When Ti4NbGa3 in I4/mmm is calculated with r²SCAN, the near-Fermi-level density of states (DOS, window half-width ≈ 0.2 eV) is 0.440 states/eV per atom.

When the (11-20) surface of SrAu3 in R-3m (7.0 Å film) is calculated with vdW-DF3-opt1, the near-Fermi-level density of states (DOS, window half-width ≈ 0.2 eV) is 0.264 states/eV per atom.

We ran r²SCAN on YAg₂GaAl(1 0 0) surface in P4/nmm (film thickness 6.2 Å) and found that its near-Fermi-level density of states (DOS, window half-width ≈ 0.2 eV) is 0.511 states/eV per atom.

We ran DFT-LDA on a (110) slab of LaY₃In₂ (film thickness ca. 9 Å, Miller–Bravais indices {10-10} in the underlying hexagonal lattice) and found that its near-Fermi-level density of states (DOS, window half-width ≈ 0.2 eV) is 1.038 states/eV per atom.

When WRuNi₂(1 0 0) surface in I4̄m2 (film thickness 3.7 Å) is calculated with r²SCAN, the near-Fermi-level density of states (DOS, window half-width ≈ 0.2 eV) is 1.222 states/eV per atom.

We ran HSE on NiCuAl₃(112̄0) surface in R3m (film thickness 5.5 Å) (remark: doubtful) and found that its near-Fermi-level density of states (DOS, window half-width ≈ 0.2 eV) is 0.301 states/eV per atom.

When HfZr₄C₄N(1 1 0) surface in I4/mmm (film thickness 9.3 Å) is calculated with r²SCAN, the near-Fermi-level density of states (DOS, window half-width ≈ 0.2 eV) is 0.157 states/eV per atom.

We ran DFT-LDA on Ti₃Ge in Cmcm and found that its near-Fermi-level density of states (DOS, window half-width ≈ 0.2 eV) is 0.907 states/eV per atom, its polycrystalline shear modulus in the Voigt-Reuss-Hill approximation is 59.89 GPa, its VRH-averaged elastic modulus E is 157.5 GPa, its Poisson's ratio (Voigt–Reuss–Hill average) is 0.315, its polycrystalline longitudinal elastic wave velocity v_l is 6.103 km s⁻¹ and its transverse sound velocity v_t of the polycrystalline aggregate is 3.171 km s⁻¹.

We ran vdW-DF3-opt2 on Ni₄CuSe₈(0 0 1) surface in F4̄3m (film thickness 4.9 Å) and found that its near-Fermi-level density of states (DOS, window half-width ≈ 0.2 eV) is 0.646 states/eV per atom.

We ran MVS on MgNiSi(1 0 0) surface in P4/nmm (film thickness 7.7 Å) and found that its near-Fermi-level density of states (DOS, window half-width ≈ 0.2 eV) is 0.478 states/eV per atom.

We ran SOGGA on CaSn₂Bi₂ in R3̄m and found that its near-Fermi-level density of states (DOS, window half-width ≈ 0.2 eV) is 0.115 states/eV per atom.

When a (100) slab of CaPd₄In₂ (≈12-Å-thick layer with the outermost Ca substituted by Sr, indices in the ordered crystal's lattice basis) is calculated with r²SCAN, the near-Fermi-level density of states (DOS, window half-width ≈ 0.2 eV) is 0.348 states/eV per atom.

We ran rev-vdW-DF2 on HfTiAuN(0 0 1) surface in Cmcm (film thickness 8.6 Å) and found that its near-Fermi-level density of states (DOS, window half-width ≈ 0.2 eV) is 0.558 states/eV per atom.

We ran GGA-PBEsol on W₃B(0 1 0) surface in Cmcm (film thickness 13.8 Å) and found that its near-Fermi-level density of states (DOS, window half-width ≈ 0.2 eV) is 0.606 states/eV per atom.

When HgSnBi₂(112̄0) surface in R3̄m (film thickness 4.4 Å) is calculated with optB86b-vdW, the near-Fermi-level density of states (DOS, window half-width ≈ 0.2 eV) is 0.183 states/eV per atom.

When a (0001) slab of NbAu₄ (≈12-Å-thick layer, film plane {111} in the underlying cubic frame, outermost Au exchanged for Ni) is calculated with PBEsol+SOC, the near-Fermi-level density of states (DOS, window half-width ≈ 0.2 eV) is 1.717 states/eV per atom, the highest spin magnetic moment among all atomic sites is 0.590 Bohr magnetons and the maximum on-site orbital magnetic moment (absolute value) is 0.084 Bohr magnetons.